CsCd4As3 (space group P4/mmm)
functional: r2SCAN, from the elastic constants
longitudinal sound speed of a polycrystal: 2.94 km/s
shear sound speed of a polycrystal: 1.65 km/s
Debye temperature from the elastic constants: 177 K

CaCu2V2O8 (space group P2_1/c)
functional: r2SCAN+U, from the elastic constants
longitudinal sound speed of a polycrystal: 5.47 km/s
shear sound speed of a polycrystal: 2.83 km/s
Debye temperature from the elastic constants: 387 K

KAlSb4 (space group Pnma)
functional: r2SCAN, from the elastic constants
longitudinal sound speed of a polycrystal: 3.18 km/s
shear sound speed of a polycrystal: 1.92 km/s
Debye temperature from the elastic constants: 193 K

LaY3Sc4O12 (space group Pm)
functional: r2SCAN, from the elastic constants
longitudinal sound speed of a polycrystal: 7.52 km/s
shear sound speed of a polycrystal: 4.12 km/s
Debye temperature from the elastic constants: 587 K